Computed values

r²SCAN+U run on Sr3V0.5Ru1.5O7 (No. 139), chemically disordered alloy finished: ⟨dNN(V–O)⟩ = 1.94 Å, ⟨dNN(Ru–O)⟩ = 1.98 Å
r2SCAN meta-GGA run on Mn3Ag0.25Cu0.75N (Pm-3m), random alloy finished: ⟨dNN(Mn–Ag)⟩ = 2.83 Å, ⟨dNN(Mn–Cu)⟩ = 2.79 Å
r2SCAN meta-GGA run on Zr0.5Sc0.5Ge2 (Cmcm), random alloy finished: ⟨dNN(Zr–Ge)⟩ = 2.90 Å, ⟨dNN(Sc–Ge)⟩ = 2.90 Å
r²SCAN+rVV10 run on In0.733Ca0.267Te (No. 225), chemically disordered alloy finished: ⟨dNN(In–Te)⟩ = 3.12 Å, ⟨dNN(Ca–Te)⟩ = 3.14 Å
r2SCAN meta-GGA run on Ba0.754Sr0.246O (Fm-3m), random alloy finished: ⟨dNN(Ba–O)⟩ = 2.75 Å, ⟨dNN(Sr–O)⟩ = 2.65 Å
r2SCAN meta-GGA run on CuRh2S2Se2 (No. 227), chemically disordered alloy finished: ⟨dNN(Cu–S)⟩ = 2.27 Å, ⟨dNN(Cu–Se)⟩ = 2.40 Å, ⟨dNN(Rh–S)⟩ = 2.38 Å, ⟨dNN(Rh–Se)⟩ = 2.48 Å
r2SCAN meta-GGA run on Cd0.875Zn0.125GeP2 (I-42d), random alloy finished: ⟨dNN(Cd–P)⟩ = 2.56 Å, ⟨dNN(Zn–P)⟩ = 2.41 Å
r2SCAN meta-GGA run on MnPt0.25Ir0.75 (No. 123), chemically disordered alloy finished: ⟨dNN(Mn–Pt)⟩ = 2.68 Å, ⟨dNN(Mn–Ir)⟩ = 2.66 Å, average Pt–Pt nearest-neighbor distance = 2.78 Å, ⟨dNN(Pt–Ir)⟩ = 2.77 Å, average Ir–Ir nearest-neighbor distance = 2.75 Å
r²SCAN+rVV10 run on InGaSe (In content 10.4%) (No. 187), chemically disordered alloy finished: ⟨dNN(In–Ga)⟩ = 2.59 Å, ⟨dNN(In–Se)⟩ = 2.63 Å, average Ga–Ga nearest-neighbor distance = 2.44 Å, ⟨dNN(Ga–Se)⟩ = 2.46 Å
r²SCAN+U run on Ni2Si0.75Ge0.25O4 (No. 227), chemically disordered alloy finished: ⟨dNN(Si–O)⟩ = 1.66 Å, ⟨dNN(Ge–O)⟩ = 1.77 Å
r²SCAN+rVV10 run on InSb0.933N0.067 (No. 216), chemically disordered alloy finished: ⟨dNN(In–Sb)⟩ = 2.82 Å, ⟨dNN(In–N)⟩ = 2.26 Å
r2SCAN meta-GGA run on RuSi0.5Zr0.5 (No. 221), chemically disordered alloy finished: ⟨dNN(Ru–Si)⟩ = 2.64 Å, ⟨dNN(Ru–Zr)⟩ = 2.73 Å
r2SCAN meta-GGA run on Mg0.1Zn0.9SiAs2 (I-42d), random alloy finished: ⟨dNN(Mg–As)⟩ = 2.56 Å, ⟨dNN(Zn–As)⟩ = 2.45 Å
r2SCAN meta-GGA run on Si0.733Tc0.267C (No. 216), chemically disordered alloy finished: ⟨dNN(Si–C)⟩ = 1.89 Å, ⟨dNN(Tc–C)⟩ = 2.04 Å
r2SCAN meta-GGA run on CaSrO (Ca content 63.1%) (No. 225), chemically disordered alloy finished: ⟨dNN(Ca–O)⟩ = 2.44 Å, ⟨dNN(Sr–O)⟩ = 2.52 Å
r²SCAN+U run on FeTiO3 (No. 167), chemically disordered alloy finished: ⟨dNN(Fe–O)⟩ = 2.14 Å, ⟨dNN(Ti–O)⟩ = 2.00 Å